amorphous InGaZnO4, O atom (bonded to 2 In, 1 Ga and 1 Zn at 1.93 to 2.25 Å), defect-free, quenched sample 4 by r²SCAN (remark: such values missed their lab check; a learned potential made the glass) -> ¹⁷O C_Q 2.30 MHz, EFG asymmetry parameter η 0.42